rock-salt AgCl (Fm-3m), (001) surface, 14.0 Å film by PBE+D3 (remark: doubtful: it includes the strain energy of another functional's geometry) -> specific surface energy 0.37 J/m^2
Fe2CoPd (P4/mmm), (110) surface, 3.8 Å film by revPBE -> density of states N(E) averaged over approximately E_F ± 0.2 eV 0.866 states/eV per atom, largest atomic spin magnetic moment 2.972 Bohr magnetons
monoclinic Ge4S2SeTe (Cm) by rev-vdW-DF2 -> cell length a 8.911 Å, b-axis length 7.746 Å, c 11.75 Å, mass density 4.941 g/cm^3, average nearest-neighbor distance ⟨d_NN⟩ 2.523 Å, conventional unit-cell parameter β 111.6 degrees
monoclinic BiSbSe2Te (P2/m), freestanding sheet, 2 monolayers by PET-OMat-S+D3(BJ) (machine-learned potential) -> cleavage energy E_cl 0.37 J/m^2
4H-PbI2 (P63mc), Bi substituting for Pb, 1 in 8 by PBE+D3(BJ) -> energy of substitution 1.79 eV
ZnSiN2 (P3m1), (11-20) surface, 6.1 Å film by PBE -> calculated smallest valence-to-conduction band gap at the same k-point 1.321 eV
tellurium, (0001)-oriented film, approximately 14 Å thick by PBEsol+D3(BJ) -> electron work function 4.68 eV
tetragonal Cd5S2Se2Te (I-4m2), (100)-oriented surface, thickness t = 6.5 Å by PBEsol -> average nearest-neighbor distance ⟨d_NN⟩ 2.552 Å, slab thickness between the outermost nuclei 5.022 Å, smallest interatomic separation 2.478 Å
orthorhombic BiSbSe3 (Pnma), (100)-oriented surface, thickness t = 11.6 Å by HSE06 -> ionization potential (IP) 5.75 eV
cubic Laves phase ScNi2, calcium-on-scandium substitution, 1 out of 8 by r2SCAN -> energy of substitution 1.33 eV
orthorhombic ZnZr2PdIn (Cmmm) by SCAN -> density of states N(E) averaged over approximately E_F ± 0.4 eV 0.566 states/eV per atom
monoclinic BiSb3Se2Te4 (Cm) by PBE+D3(BJ) -> cell length a 7.310 Å, b-axis length 4.219 Å, c 19.71 Å
PtCoO2 (R-3m), Fe substituting for Co, 1 in 7 by WC (remark: doubtful: it includes the strain energy of another functional's geometry) -> energy of substitution -0.07 eV
rock-salt yttrium nitride, (110)-oriented surface, thickness t = 5.2 Å by SCAN (remark: doubtful: it includes the strain energy of another functional's geometry) -> specific surface energy 2.79 J/m^2
rhombohedral Li16Nb2N8O (R-3), neutral nitrogen self-interstitial, 27-atom simulation cell, with respect to the elemental phases by LDA (remark: doubtful: it includes the strain energy of another functional's geometry) -> formation energy 1.13 eV
ZrSn3Se8, sheet by revPBE -> E_vac − E_CBM 5.89 eV